Ti10PbSi [C2/m] was studied in r2SCAN, where its N(E) within ~0.4 eV of EF equals 1.137 states/eV per atom, its Γ-point frequency of the computational cell's topmost phonon branch equals 291.1 cm⁻¹ and its energy relative to the composition-weighted average of Ti5Si and Ti5Pb in their Cmmm forms equals 25.42 meV/atom.
Ti3PtSe8 [P-3m1] was studied in r2SCAN+D3(BJ), where its N(E) within ~0.4 eV of EF equals 0.293 states/eV per atom.
La6Sc2SO [Fm-3m] was studied in LDA, where its N(E) within ~0.4 eV of EF equals 1.187 states/eV per atom, its Voigt–Reuss–Hill shear modulus equals 27.92 GPa, its VRH-averaged elastic modulus E equals 72.44 GPa, its Γ-point frequency of the computational cell's topmost phonon branch equals 355.9 cm⁻¹, its Voigt-Reuss-Hill Poisson ratio ν_VRH equals 0.297 and its longitudinal sound speed in the polycrystalline material equals 4.166 km/s.
LuHf3Pd4 [Cm] was studied in PBEsol, where its N(E) within ~0.4 eV of EF equals 0.681 states/eV per atom and its energy relative to the composition-weighted average of LuPd and HfPd in their Cmcm forms equals 11.71 meV/atom.
Ti6CN5 [P-3m1] was studied in r2SCAN+SOC, where its N(E) within ~0.4 eV of EF equals 0.374 states/eV per atom.
La2YInN [P4/mmm] was studied in PBEsol, where its N(E) within ~0.4 eV of EF equals 0.518 states/eV per atom, its Voigt–Reuss–Hill shear modulus equals 49.78 GPa, its VRH-averaged elastic modulus E equals 123.2 GPa, its Γ-point frequency of the computational cell's topmost phonon branch equals 348.1 cm⁻¹, its Voigt-Reuss-Hill Poisson ratio ν_VRH equals 0.237 and its longitudinal sound speed in the polycrystalline material equals 4.649 km/s.
WV2C2Si [P63/mmc] was studied in HSE06, where its N(E) within ~0.4 eV of EF equals 0.556 states/eV per atom, its Voigt–Reuss–Hill shear modulus equals 124.7 GPa, its VRH-averaged elastic modulus E equals 322.8 GPa, its C11 equals 424.4 GPa, its C12 equals 187.7 GPa and its C13 equals 208.1 GPa.
Within r2SCAN, HfAlB4 [P6/mmm] (2 + 2 superlattice) is found to have a N(E) within ~0.4 eV of EF of 0.156 states/eV per atom.
Within WC, TaPt5 [P2/m] is found to have a N(E) within ~0.4 eV of EF of 0.722 states/eV per atom.
Pd4InGaAl4 [C2/m] was studied in r2SCAN, where its N(E) within ~0.4 eV of EF equals 0.239 states/eV per atom, its Γ-point frequency of the computational cell's topmost phonon branch equals 333.7 cm⁻¹ and its energy relative to the composition-weighted average of Pd2GaAl2 and Pd2InAl2 in their P-3m1 forms equals 4.280 meV/atom.
CrFe2ScN [P4/mmm] was studied in r2SCAN, where its N(E) within ~0.4 eV of EF equals 0.566 states/eV per atom, its spin polarization ratio near the Fermi energy equals -1.75 % and its largest on-site spin moment equals 2.170 μB.
titanium tritelluride (TiTe3) [P21/m] was studied in HISS, where its N(E) within ~0.4 eV of EF equals 0.239 states/eV per atom.